First-principles data

formula & space group & system & method & remark & result \\
\hline
Al5PBi2Sb2 & R3m & +1.6% biaxial strain in the (0001) plane, other dimensions held & HSE06 & - & computed band gap E$_{g}$ 0.33 eV \\
WNi4 & I4/m & - & HSE06 & - & DOS within ~0.4 eV of E$_{F}$ 0.530 states/eV per atom; largest normal-mode wavenumber at the simulation cell's Brillouin-zone center 271.7 1/cm \\
RuPt2Al4 & R-3m & +2% uniaxial strain along [0001] & PET-OMAD-S (machine-learned potential) & - & atomic volume 15.1 Å³/atom \\
Mn2 P1 Si1 Y1 & I4mm & - & r2SCAN & - & computed band gap E$_{g}$ 0.00 eV \\
Al1 Na1 S2 & R3m & - & PBEsol & - & atomic volume 17.9 Å³/atom \\
S1 Se2 Sr3 & P$\bar{3}$m1 & +1% axial strain along [1$\bar{1}$00] at fixed cross-section & HSE06+BSE & - & index of refraction at 589 nm (excitons included) 2.465 \\
Al1 P1 Pb1 & R3m & - & SevenNet-0 (machine-learned potential) & - & elastic stiffness c44 8.29 GPa; isotropic Poisson ratio (VRH) 0.379; polycrystalline longitudinal sound velocity 3.551 km s⁻¹; transverse wave speed c$_{T}$ in a polycrystalline solid 1.569 km s⁻¹; Debye temperature (elastic) 178.0 K \\
Ga2 La1 Pd1 Si1 & I4mm & - & rev-vdW-DF2 & - & DOS within ~0.2 eV of E$_{F}$ 0.352 states/eV per atom \\
Cd1 Ge1 O4 Sn1 Zn1 & Pm & - & PBEsol & without LO-TO splitting & highest phonon wavenumber at q = 0 (without LO–TO splitting) 590 1/cm \\
vanadium monosulfide & P$\bar{6}$m2 & with the lattice vectors of TiS & PBEsol+DMFT & - & highest long-lived on-site d-electron moment in the paramagnetic (PM) phase 0.608 μ_B; largest instantaneous d-shell magnetic moment 2.054 μ_B; quasiparticle mass renormalisation 1.595 \\
N1 Zr2 & I4$_{1}$/amd & under biaxial strain of +4.5% in the (001) plane & mBEEF & - & atomic volume 17.0 Å³/atom \\
Hg1 Se1 Sn1 & P3m1 & - & HSE06 & - & softest optical mode frequency at q = 0 (negative if unstable) 50.90 1/cm \\